Calculated properties

## TaF5* + Si* → TaF4* + SiF* on Si-terminated TaSi2(10-12)
optB88-vdW//rev-vdW-DF2 results
remark: the same calculation in rev-vdW-DF2 missed its lab check
activation barrier from the separately adsorbed reactants: 0.72 eV

## wet-etch step in which aqueous OH⁻ breaks the Si-Ge bond of the SiGe cluster model SiH(OH)2-GeH3, 3 further explicit waters, etchant at 1 mol/L, associative path
LC-ωPBE-D3(BJ)/SMD//B3LYP-D4 results
remark: this method missed its lab check; in ωB97M-V/SMD it lies below a neighboring minimum, so is no barrier from that side
Gibbs energy of the second transition state relative to the separated reactants (Si-Ge breaks, 25 °C): 24.7 kJ/mol

## reaction Ti(N(CH3)2)3(Cp)* + H* → Ti(N(CH3)2)3* + CpH* on N/Ti-terminated TiN(100)
rev-vdW-DF2 results
remark: this method puts whole depositions too far uphill
reaction energy (each species adsorbed separately): -1.18 eV

## amorphous InGaZnO4 quenched at 3 K/ps, Ga atom (bonded to 5 O at 1.86 to 2.06 Å), defect-free, quenched sample 7
LAK on r2SCAN geometries results
remark: such values missed their lab check; a learned potential made the glass
quadrupole coupling C_Q of ⁷¹Ga: -10.5 MHz

## CH4 adsorbed on bare rutile SnO2(110), coverage 0.78 per nm², intact
r2SCAN+rVV10 results
remark: depends on the slab's thickness
adsorption energy (negative if bound): -0.41 eV

## pristine NiSi(010) in the Pnma setting with b as the smallest lattice parameter, Cl atom (bonded to Si of the surface) of reacted HCl (split into Cl (on Si) and H (on Si)), coverage 0.89 per nm²
RPBE ΔSCF on r2SCAN+rVV10 geometries results
remark: its lab check passed, but had no case like this; the thin slab distorts; the surface is metastable, as it has a lower form; other products may be lower
core-level Cl 2p3/2 binding energy (from the Fermi level, calibrated to one measured line): 198.64 eV

## Co at the coincidence interface of Cu(111) with N-terminated WC-type TaN(0001), one solute atom per 0.66 nm², matched at 4:3 surface cells, rotated by 30°, TaN strained by -0.6% and -0.6%
RPBE results
remark: the same calculation in r2SCAN missed its lab check; an idealized interface, with no sites tried inside the TaN; the fracture surfaces are metastable
Rice-Wang change in the work of separation per solute atom (negative if embrittling) (solute on the TaN fracture surface): -0.04 eV

## monoclinic (P21/c) Hf0.5Zr0.5O2 with Al on 3.12% of the cation sites, Sc on 3.12% of the cation sites and compensating vacancies on 1.56% of the O sites, stress-free, one quasi-random Hf15Zr15AlScO63 cell
DFT (PBEsol) results
mean static permittivity (at fixed strain): 19.6
lowest principal static permittivity (at fixed strain): 16.5
middle principal static permittivity (at fixed strain): 20.6
highest principal static permittivity (at fixed strain): 21.8